Calculated properties

Si2N2O (amorphous, surface groups per nm²: 1.7 NH2, 3.4 OH, 3.4 NH), etch step (*NH)2(*O)SiF + HF(g) + H2O(g) → (*NH)(*O)SiF2 + *NH2 + H2O(g) (HF breaking the Si-N back bond, with H2O as the proton's relay), at the Si that starts bonded to F at 1.59, O at 1.64, N at 1.69 and N at 1.71 Å, whose 1.71 Å bond breaks, 1.18 nm² cell / r2SCAN+rVV10 (remark: one patch of a glass that a learned potential made; one site of one small amorphous model; the surface is metastable, as it has a lower form) / TS imaginary frequency (lower bound): 247 cm-1
reaction Ir(MeCp)(cod)(g) + 14 HCOOH(g) → Ir(s) + 28 CO(g) + 47/2 H2(g), cod: 1,5-cyclooctadiene / optB88-vdW//rev-vdW-DF2 (remark: this method missed its lab check, putting depositions too far uphill) / electronic energy of reaction: 32.23 eV / thermodynamic driving force as ΔG of reaction at 200 °C, each gas at 1 bar: 1.71 eV / thermodynamic driving force as ΔG of reaction at 300 °C, each gas at 1 bar: -3.37 eV / thermodynamic driving force as ΔG of reaction at 400 °C, each gas at 1 bar: -8.49 eV
bare Mo(110), trimethylgallium adsorbed on a full inhibitor layer of aniline (bound by aniline → C6H6N* + ½ H2; 2.6 per nm²), 1.54 nm² cell / r2SCAN+rVV10 (remark: not checked against measurements) / E_ads of the molecule (negative = bound): -0.71 eV
vitreous ZrSiO4, reaction Si-O + H2O → Si-OH + H-O of one molecule with one Si-O bond, at one 1.67 Å bond picked for a low transition state, with the attacked Si bonded to 4 O, and the leaving O to 1 Si and 2 Zr at angles of 98° and 105° to the bond, in the product / r2SCAN+rVV10 (remark: a learned potential made the glass) / separation between the Si under attack and the departing O: 2.83 Å / r(Si_attacked–O_molecule): 1.65 Å / O(molecule)–H(transferred) distance: 1.73 Å / O···H distance (leaving atom to transferred atom): 0.98 Å
unsupported 10-cation-layer slab model of the rutile (P42/mnm) TiO2 (001) surface, 2×2 cell, with 2 NH3 taken up on each face per 84 Å² cell / r2SCAN+rVV10 (remark: not checked against measurements) / average bond length of surface NH3 bonded to 1 metal atom: 2.21 Å / average Bader charge on surface NH3 species coordinated to 1 metal atom: 0.09 e / ⟨d(O–cation)⟩ for surface O bound to 1 cation: 1.71 Å / avg. Bader charge of surface O (1-fold cation-coordinated): -1.12 e / avg. bond length of surface O (CN = 2): 1.85 Å / average Bader charge of 2-fold coordinated surface O: -1.13 e
CHCOH adsorbate on Rh(111) / rev-vdW-DF2 (remark: this method missed its lab check on binding energies) / adsorption free energy in the harmonic approximation at 200 °C and 10 Pa: -2.12 eV / adsorption free energy in the harmonic approximation at 300 °C and 10 Pa: -1.84 eV / adsorption free energy in the harmonic approximation at 400 °C and 10 Pa: -1.56 eV
HCl(ads) + O(ads) → OH(ads) + Cl(ads) on Si-terminated Mo3Si(110) / optB88-vdW//rev-vdW-DF2 (remark: not checked against measurements) / ΔEr (each adsorbed species calculated separately): -0.90 eV
InGaZnO4 in P2/m, F on O's site next to interstitial F, with its cations ordered, in its lowest form at each charge / DFT (r2SCAN) (remark: not checked against measurements) / minimum principal component of the elastic dipole tensor for q = 0 (positive = expansive): 6.7 eV / median of the three elastic dipole tensor eigenvalues for the defect with charge 0 (positive when the crystal tends to expand): 13.3 eV / largest principal value of the elastic dipole tensor in charge state 0 (positive for lattice expansion): 17.1 eV
Al3Sc, A step (close-packed, with a square microfacet) on the (111) surface, L12 structure, unreconstructed, one layer high, from the vicinal (112) surface with terraces 6.7 Å wide, second lowest-energy edge termination in PBEsol at midway chemical potentials, whose least coordinated atom is Al with 7 neighbours, with 0.33 fewer Sc atoms per period than the crystal and its terraces would have / DFT (PBEsol) / E_step(unrelaxed) − E_step(relaxed) per step period: -3 meV / broken-bond count per step-edge repeat length (terrace contribution subtracted, neighbour cut-off 3.46 Å): 4 / periodicity L along the step direction: 5.76 Å / h_step: 2.35 Å
hydroxylated α-Al2O3(0001), with 15.3 bridging OH per nm², surface O atom (bonded to H and 2 Al, and to Sn of the adsorbate; donating 2 H bonds to O; level with the adsorbate-free surface's top heavy atom) beside intact adsorbed SnF4, coverage 0.73 per nm² / r2SCAN on r2SCAN+rVV10 geometries (remark: at best metastable, as a reacted form is lower; a bond of the surface opens) / atoms-in-molecules (AIM) charge on O in the ground state: -1.47 e / Bader charge on core-ionised O, counting the hole's positive charge: -0.92 e
interstitial O at the coincidence interface of Si-terminated NiSi2(111) with Ti-terminated TiN(111), one solute atom per 0.88 nm², matched at 7:12 surface cells, rotated by 10.9°, TiN strained by -2.8% and -2.8% / DFT (PBEsol) (remark: the same calculation in r2SCAN missed its lab check; an idealized interface, with no sites tried inside the TiN; the conductor would break within itself first) / Rice-Wang ΔW_sep per solute, solute retained on the cleaved NiSi2 surface (< 0 embrittling): 0.53 eV
zinc-blende indium(III) phosphide in #216, Au_In center, charge -2, no free-carrier scattering / r2SCAN + T-matrix and Boltzmann transport (remark: this method missed its lab check on dopants that give free carriers; the defect's scattering is probably a little low) / lattice thermal conductivity at 300 K for a defect concentration of 1 × 10¹⁷ cm⁻³: 63.4 W m⁻¹ K⁻¹ / phonon thermal conductivity at 300 K and a defect density of 1 × 10¹⁸ cm⁻³: 58.2 W m⁻¹ K⁻¹ / kL (300 K, defect conc. 1e19 cm⁻³): 43.2 W m⁻¹ K⁻¹ / lattice thermal conductivity at 300 K for a defect concentration of 1 × 10²⁰ cm⁻³: 22.0 W m⁻¹ K⁻¹ / phonon thermal conductivity at 300 K and a defect density of 1 × 10²¹ cm⁻³: 9.20 W m⁻¹ K⁻¹
zinc telluride (ZnTe) in #216, coherent twin boundary on (111), a rotation twin, with 10×10²⁰ free electrons per cm³ / HSE06 on r2SCAN geometries (remark: not checked against measurements; the cell has little or no gap) / planar fault energy: 9.0 mJ/m²
HfZrO4 in Pc, N on O's site, polar orthorhombic phase, Hf and Zr in alternate (001) planes, charge +2, spin 1/2, on the O site with 2 Hf and 1 Zr at a mean 2.11 Å, about C1 symmetry, nucleus: Hf with 6 O at 1.99 to 2.29 Å and 1 N at 2.10 Å, 2.1 Å from the atom with the most spin / PBEsol on HSE06 geometries (remark: the isotropic part lacks core polarization) / isotropic hyperfine coupling constant of ¹⁷⁷Hf: -13.8 MHz / ¹⁷⁷Hf dipolar HFC A_dip (A∥ = A_iso + 2A_dip): 2.19 MHz
gas-phase reaction Te(NEt2)2 → TeH(NEt2) + EtN=CHMe / CCSD(T)//PBE0-D3(BJ) (remark: not checked against measurements) / ΔH_298K for the reaction: 48.5 kJ mol⁻¹
the aqueous cleavage of the Si-N bond of Si(NH2)3-NHSiH3 (a cluster model of silicon nitride) by HF2⁻, 3 further explicit waters, etchant at 1 mol/L, an alternative to the lowest path found, associative path / ωB97M-V/C-PCM//B3LYP-D4 (remark: this method missed its lab check; ωB97M-V's Si-N barriers are far below those from measured etch rates) / Gibbs energy of activation at 25 °C taken as the largest increase from the reactants or any preceding minimum: 74.8 kJ mol⁻¹
non-crystalline In–Ga–Zn oxide with [In]:[Ga]:[Zn] = 2:1:1, O atom (of a hydroxyl; neighbours Zn at 1.94 Å (which has 4 O), Zn at 2.10 Å (5 O), In at 2.21 Å (5 O); H at 1.060 Å; 1.06 Å from the defect) at interstitial H (charge -1; as a hydroxyl; nearest metals Zn at 2.1 Å, Zn at 2.3 Å, Ga at 2.3 Å, In at 2.7 Å and In at 3.0 Å) / HSE06 ΔSCF on r2SCAN geometries (remark: a learned potential made the glass; it may ionize in a larger cell; metals trap two of the electrons, and in HSE06 such forms are almost never as stable as charge +1; without the cell's charged background, about 0.2 eV higher per unit of positive charge) / O 1s binding energy relative to the average for oxygen in the defect-free film: 0.00 eV
Si_Zr at the 180° domain wall on (010) in polar orthorhombic ZrO2 (space group Pca2_1), with the tetragonal pattern reversed and the polar layers in register, which is locally Pbca, charge 0, defect at (0, 0, 0) of the non-polar parent's cell, one defect per 54 Å² of wall, wall moving with oxygen crossing the cation plane / PBEsol on r2SCAN+rVV10 geometries (remark: not checked against measurements) / domain-wall step barrier through the defect, easier direction: 0.271 eV / energy barrier for the domain wall to step through the defect in the harder direction: 0.668 eV / highest overall energy barrier for domain-wall motion past the defect in the easier direction: 1.088 eV / overall barrier to wall passage through the defect, higher-barrier direction: 1.101 eV / total barrier to moving the same area of domain wall with no defect present: 0.650 eV
gaseous tris(acetylacetonato)gallium (Ga(acac)3), Ga atom (bonded to 6 O), isolated molecule / PBEsol ΔSCF on r2SCAN+rVV10 geometries (remark: its lab check passed, but lacked some of these elements) / Ga 2p3/2 core-level shift (CLS) from gallium coordinated to 3 C in an isolated GaMe3 molecule: -0.70 eV
MoF on Si-terminated tetragonal MoSi2(112) in the presence of preadsorbed fluorine (12.1 × 10¹⁴ atoms/cm²), 1.24 nm² cell / rev-vdW-DF2 (remark: this method missed its lab check on clean surfaces; the surface itself rearranges; may include a further rebuilding of the surface) / E_form (ref. Mo(s), HF(g), H2(g)): -0.31 eV
van der Waals stack of 7 MoS2 sheets in the order AbA, BcB, CaC, AbA, BcB, CaC, AbA, sites lettered from the bottom, anions in capitals / rev-vdW-DF2 (remark: not checked against measurements) / atom-averaged electrostatic potential of layer 2 minus that of layer 1 (counting from the bottom): -53.0 mV / atom-averaged electrostatic potential of layer 3 minus that of layer 2 (counting from the bottom): -63.1 mV / atom-averaged electrostatic potential of layer 4 minus that of layer 3 (counting from the bottom): -63.1 mV / atom-averaged electrostatic potential of layer 5 minus that of layer 4 (counting from the bottom): -63.2 mV / atom-averaged electrostatic potential of layer 6 minus that of layer 5 (counting from the bottom): -63.3 mV / atom-averaged electrostatic potential of layer 7 minus that of layer 6 (counting from the bottom): -71.5 mV
a-Si3N4 with 4.3 NH2/nm² and 4.3 NH/nm², reaction N-H* + SiPh(OMe)3 → N-SiPh(OMe)2* + MeOH (SiPh(OMe)3 = trimethoxy(phenyl)silane), 1.16 nm² cell / HSE06-D3(BJ)//r2SCAN+rVV10 (remark: r2SCAN+rVV10 missed its lab check on barriers; its edge-sharing tetrahedra may be unusually reactive; one patch of a glass that a learned potential made; the adsorbed and transition states count from slightly different forms of the surface; the slab has a lower form) / activation barrier relative to the adsorbed state: 1.33 eV
isolated neutral Cd–Ir atom pair, lowest electronic state found / scalar-relativistic r2SCAN / splitting between the two lowest-energy electron configurations found (R = 1.2 Å): 0.45 eV / splitting between the two lowest-energy electron configurations found (R = 1.3 Å): 0.58 eV / splitting between the two lowest-energy electron configurations found (R = 1.4 Å): 0.74 eV / splitting between the two lowest-energy electron configurations found (R = 1.5 Å): 0.79 eV / splitting between the two lowest-energy electron configurations found (R = 1.6 Å): 0.73 eV / splitting between the two lowest-energy electron configurations found (R = 1.8 Å): 0.18 eV
unimolecular decomposition of the free GeH2(CO) cation to H + GeH(CO)⁺ / ωB97M-V//ωB97X-D3(BJ) (remark: not checked against measurements) / E_diss at 0 K: 1.82 eV